Computed values

crystal & symmetry & theory & remark & result \\
\hline
SrZnIn₄ & #63 & r²SCAN & - & elastic constant C44 6.1 GPa; elastic constant C55 28.4 GPa; elastic constant C66 15.0 GPa \\
Ti₂NiIr₂CuGa₂ & #115 & r²SCAN & - & ⟨V_Bader⟩(Ti) 9.1 Å^3; ⟨V_Bader⟩(Ni) 12.7 Å^3; ⟨V_Bader⟩(Ir) 21.3 Å^3; ⟨V_Bader⟩(Cu) 12.4 Å^3; ⟨V_Bader⟩(Ga) 12.1 Å^3 \\
CrNi2Pd & P4/mmm & r²SCAN & - & volume magnetization μ_0M 0.19 T; spin polarisation at the Fermi level -15 % \\
Fe5Co2 & C2/m & r²SCAN & - & Fe 3d partial density of states at the Fermi level per eV per Fe atom 0.33; Co 3d partial density of states at the Fermi level per eV per Co atom 0.23 \\
BaIrP & P213 & r²SCAN & metallic, and in good metals electrons carry most of the heat & Wiedemann–Franz estimate of κ_e at T = 300 K 13 W m-1 K-1; B/G 2.80; longitudinal acoustic velocity 4.14 km/s; S-wave velocity V_S 2.04 km/s; average elastic wave velocity v_m 2.29 km/s; θ_D 240 K; κ_min 0.57 W m-1 K-1 \\
C₆H₄N₂O & #14 & r²SCAN+rVV10 shifted to the HSE06 gap & - & n(0) 1.94; high-frequency dielectric constant 3.75; n at 589 nm 2.06; zero-frequency electronic birefringence Δn(0) 0.565; birefringence Δn at 589 nm 0.702; V_d 8.6 \\
Li3PdGa3O8 & R-3m & r²SCAN & - & density of states effective mass for electrons 1.9 m_e; effective density of states in the conduction band at 300 K 6.8e+19 per cm³; spacing of the two lowest CBs 0.86 eV; hole effective mass m_h* 3.0 m_e; hole density-of-states effective mass 3.7 m_e; N_V (300 K) 1.8e+20 per cm³ \\
PSeS₃ & #14 & r²SCAN+rVV10 & - & first-neighbor distance r(P–S) 1.93 Å; first-neighbor distance r(Se–S) 2.19 Å \\
Ba₂Au₇As & #115 & r²SCAN & - & ⟨V_Bader⟩(Ba) 26.3 Å^3; ⟨V_Bader⟩(Au) 24.3 Å^3; ⟨V_Bader⟩(As) 22.4 Å^3 \\
Tm₂Cu₂O₅ & #33 & r²SCAN & 4f levels left out & energy above hull (E_hull) 29 meV per atom; theoretical density 8.03 g/cm3; total magnetic moment without the 4f contribution 0.00 μB per formula unit \\
Sr6CaH12 & R-3 & r²SCAN & - & magnetization M 0.1 μB per atom \\
Cs₂MgPo₂ & #72 & r²SCAN+rVV10 & - & mean net atomic charge of Cs from Bader analysis 0.75 e; mean net atomic charge of Mg from Bader analysis 1.55 e; mean net atomic charge of Po from Bader analysis -1.52 e \\